Calculated properties

Q: What does DFT (r2SCAN) give for Cs2AgTlCl4F2 (I4/mmm)?
A: The crystal density is 4.771 g/cm³, the mean nearest-neighbour distance is 2.663 Å, the lattice parameter a is 7.524 Å, the c-axis length is 9.320 Å, the mean separation ⟨d⟩ between fluorine and its 2 closest neighbors is 2.330 Å and the mean separation ⟨d⟩ between chlorine and its 2 closest neighbors is 2.660 Å.

Task: estimate the DFT (r2SCAN) result for V2Nb4C3 (P-3m1).
Answer: crystal density 7.199 g/cm³, mean nearest-neighbour distance 2.129 Å, lattice parameter a 3.063 Å, c-axis length 14.47 Å and average V-site bond length (3 nearest neighbors) 2.062 Å

Task: estimate the DFT (r2SCAN) result for RhCu (I41/amd).
Answer: crystal density 10.85 g/cm³, mean nearest-neighbour distance 2.619 Å, lattice parameter a 3.703 Å, c-axis length 7.427 Å and average Rh-site bond length (12 nearest neighbors) 2.621 Å

Q: What does DFT (r2SCAN) give for Rb2I2Br3Cl (R3m)?
A: The crystal density is 3.905 g/cm³, the mean nearest-neighbour distance is 2.911 Å, the lattice parameter a is 6.350 Å, the c-axis length is 25.57 Å, the mean shortest distance from Br to any other atom is 2.707 Å and the mean shortest distance from Cl to any other atom is 2.585 Å.

Task: estimate the DFT (r2SCAN) result for ZrNbMn2 (P4/mmm).
Answer: crystal density 8.064 g/cm³, mean nearest-neighbour distance 2.674 Å, lattice parameter a 3.109 Å, c-axis length 6.262 Å and average Zr-site bond length (8 nearest neighbors) 2.753 Å

Task: estimate the DFT (r2SCAN) result for MgAu2GeS4 (I-4).
Answer: crystal density 5.860 g/cm³, mean nearest-neighbour distance 2.336 Å, lattice parameter a 5.636 Å, c-axis length 11.05 Å and mean separation ⟨d⟩ between gold and its 4 closest neighbors 2.511 Å

Task: estimate the DFT (r2SCAN) result for BaTi2N3 (Immm).
Answer: crystal density 5.699 g/cm³, mean nearest-neighbour distance 2.129 Å, lattice parameter a 3.656 Å, unit cell dimension b 4.222 Å, c-axis length 10.38 Å and average Ba-site bond length (8 nearest neighbors) 2.869 Å

Task: estimate the DFT (r2SCAN) result for BaSrLaHfO6 (Cm).
Answer: crystal density 6.546 g/cm³, mean nearest-neighbour distance 2.210 Å, lattice parameter a 10.51 Å, unit cell dimension b 6.095 Å, c-axis length 6.138 Å and conventional-cell β 124.5 degrees

Q: What does DFT (r2SCAN) give for In6Se3S (Pm)?
A: The crystal density is 6.002 g/cm³, the mean nearest-neighbour distance is 2.826 Å, the lattice parameter a is 7.006 Å, the unit cell dimension b is 4.059 Å, the c-axis length is 9.602 Å and the conventional-cell β is 103.9 degrees.

Task: estimate the DFT (r2SCAN) result for HfZr2ScGa4Sb4 (Imm2).
Answer: crystal density 7.445 g/cm³, mean nearest-neighbour distance 2.849 Å, lattice parameter a 5.616 Å, unit cell dimension b 5.616 Å, c-axis length 16.57 Å and mean separation ⟨d⟩ between scandium and its 9 closest neighbors 2.989 Å

Q: What does DFT (r2SCAN) give for TiCu3Al4 (P4/mmm)?
A: The crystal density is 5.215 g/cm³, the mean nearest-neighbour distance is 2.596 Å, the lattice parameter a is 4.087 Å, the c-axis length is 6.604 Å and the average Al-site bond length (12 nearest neighbors) is 2.716 Å.

Q: What does DFT (r2SCAN) give for LuAgO (P4/nmm)?
A: The crystal density is 9.528 g/cm³, the mean nearest-neighbour distance is 2.389 Å, the lattice parameter a is 3.779 Å, the c-axis length is 7.294 Å and the average Lu-site bond length (4 nearest neighbors) is 2.173 Å.

Task: estimate the hybrid DFT (HSE06) result for MgPbZnSe3 (P3m1).
Answer: crystal density 5.113 g/cm³, mean nearest-neighbour distance 2.585 Å, lattice parameter a 4.179 Å, c-axis length 11.46 Å and average Pb-site bond length (4 nearest neighbors) 2.951 Å

Q: What does DFT (r2SCAN) give for Ta2Pd (Fmmm)?
A: The crystal density is 15.48 g/cm³, the mean nearest-neighbour distance is 2.777 Å, the lattice parameter a is 3.652 Å, the unit cell dimension b is 4.290 Å, the c-axis length is 12.82 Å and the shortest Pd nearest-neighbor distance is 2.777 Å.

Task: estimate the DFT (r2SCAN) result for In5Ga2N7 (R3m).
Answer: crystal density 6.690 g/cm³, mean nearest-neighbour distance 2.071 Å, lattice parameter a 3.432 Å, c-axis length 59.24 Å and average N-site bond length (4 nearest neighbors) 2.108 Å

Task: estimate the DFT (r2SCAN) result for CdZn3Se4 (P-43m).
Answer: crystal density 5.361 g/cm³, mean nearest-neighbour distance 2.487 Å, lattice parameter a 5.783 Å and average Cd-site bond length (4 nearest neighbors) 2.621 Å

Q: What does DFT (PBEsol) give for HfAu4Si (Cmmm)?
A: The crystal density is 15.85 g/cm³, the mean nearest-neighbour distance is 2.829 Å, the lattice parameter a is 4.941 Å, the unit cell dimension b is 8.532 Å, the c-axis length is 4.945 Å and the average Si-site bond length (10 nearest neighbors) is 2.848 Å.

Q: What does hybrid DFT (HSE06) give for Al7GaP3As4Sb (Pm)?
A: The crystal density is 3.533 g/cm³, the mean nearest-neighbour distance is 2.416 Å, the lattice parameter a is 6.938 Å, the unit cell dimension b is 4.002 Å, the c-axis length is 13.29 Å and the conventional-cell β is 100.0 degrees.

Task: estimate the DFT (r2SCAN) result for BaAs2Sb (C2/m).
Answer: crystal density 5.465 g/cm³, mean nearest-neighbour distance 2.705 Å, lattice parameter a 12.59 Å, unit cell dimension b 8.259 Å, c-axis length 5.186 Å and conventional-cell β 112.8 degrees

Q: What does DFT (r2SCAN) give for Ag2Au4In (Cm)?
A: The crystal density is 14.77 g/cm³, the mean nearest-neighbour distance is 2.897 Å, the lattice parameter a is 9.306 Å, the unit cell dimension b is 4.107 Å, the c-axis length is 6.639 Å and the conventional-cell β is 97.74 degrees.

Task: estimate the DFT (r2SCAN) result for InB4PSb2As2 (P1).
Answer: crystal density 5.607 g/cm³, mean nearest-neighbour distance 2.149 Å, lattice parameter a 5.188 Å, unit cell dimension b 6.293 Å, c-axis length 6.322 Å and mean separation ⟨d⟩ between antimony and its 3 closest neighbors 2.299 Å

Q: What does hybrid DFT (HSE06) give for Ba2Sr2AsSe2I (P2/m)?
A: The crystal density is 4.648 g/cm³, the mean nearest-neighbour distance is 3.222 Å, the lattice parameter a is 8.042 Å, the unit cell dimension b is 4.675 Å, the c-axis length is 8.118 Å and the conventional-cell β is 108.6 degrees.

Q: What does DFT (r2SCAN) give for PtPd2Si2 (P4/mbm)?
A: The crystal density is 10.77 g/cm³, the mean nearest-neighbour distance is 2.504 Å, the lattice parameter a is 6.377 Å, the c-axis length is 3.518 Å and the average Pd-site bond length (13 nearest neighbors) is 2.843 Å.

Q: What does DFT (PBEsol) give for Zr3AgZn2 (P4/mmm)?
A: The crystal density is 7.753 g/cm³, the mean nearest-neighbour distance is 2.871 Å, the lattice parameter a is 3.116 Å, the c-axis length is 11.30 Å and the average Ag-site bond length (8 nearest neighbors) is 2.988 Å.

Q: What does DFT (r2SCAN) give for NbRuSi (P-6m2)?
A: The crystal density is 8.322 g/cm³, the mean nearest-neighbour distance is 2.555 Å, the lattice parameter a is 4.192 Å, the c-axis length is 2.912 Å and the average Si-site bond length (3 nearest neighbors) is 2.420 Å.

Task: estimate the DFT (r2SCAN) result for MgAg2SiSe4 (I-42m).
Answer: crystal density 5.266 g/cm³, mean nearest-neighbour distance 2.456 Å, lattice parameter a 7.516 Å, c-axis length 6.521 Å and average Mg-site bond length (8 nearest neighbors) 3.061 Å

Task: estimate the DFT (r2SCAN) result for Pt3O8 (R-3).
Answer: crystal density 10.14 g/cm³, mean nearest-neighbour distance 1.943 Å, lattice parameter a 7.040 Å, c-axis length 8.160 Å and average Pt-site bond length (6 nearest neighbors) 1.969 Å

Task: estimate the DFT (PBEsol) result for FeRuPt4 (Cmmm).
Answer: crystal density 18.24 g/cm³, mean nearest-neighbour distance 2.660 Å, mean separation ⟨d⟩ between ruthenium and its 12 closest neighbors 2.678 Å and mean separation ⟨d⟩ between iron and its 12 closest neighbors 2.678 Å

Measurements on NaAlO2 (β, Pna21) find a density of 2.693 g/cm³.
Task: estimate the DFT (PBEsol) result for NaAlO2 (P63/mmc).
Answer: crystal density 3.037 g/cm³, mean nearest-neighbour distance 1.977 Å, lattice parameter a 2.908 Å, c-axis length 12.24 Å and average Na-site bond length (2 nearest neighbors) 2.087 Å

Task: estimate the r2SCAN+rVV10 result for TiZrSe3Te (P3m1).
Answer: crystal density 5.579 g/cm³, mean nearest-neighbour distance 2.660 Å, lattice parameter a 3.709 Å, c-axis length 12.58 Å and average Ti-site bond length (6 nearest neighbors) 2.589 Å

Q: What does DFT (r2SCAN) give for NiRh2 (I4/mmm)?
A: The crystal density is 11.53 g/cm³, the mean nearest-neighbour distance is 2.558 Å, the lattice parameter a is 2.666 Å, the c-axis length is 10.72 Å and the average Ni-site bond length (12 nearest neighbors) is 2.594 Å.

Q: What does DFT (r2SCAN) give for MgZrPtAg (F-43m)?
A: The crystal density is 9.662 g/cm³, the mean nearest-neighbour distance is 2.858 Å, the lattice parameter a is 6.601 Å and the average Pt-site bond length (8 nearest neighbors) is 2.858 Å.